| compound | space group | case | theory | remark | activation energy for Nb-vacancy-mediated diffusion at equilibrium under Nb-rich conditions, referenced to the most stable site [eV] | equilibrium activation energy for diffusion by the Nb vacancy mechanism, relative to its most stable site (N-rich limit) [eV] |
|---|---|---|---|---|---|---|
| Nb<sub>4</sub>N<sub>3</sub> | I4/mmm | Cr impurity, chemical-potential range limited by precipitation of the pure elements or by vacancies forming spontaneously, without other compounds as competing phases | optB86b-vdW on r2SCAN geometries | the same calculation in r2SCAN missed its lab check | 5.05 | 3.04 |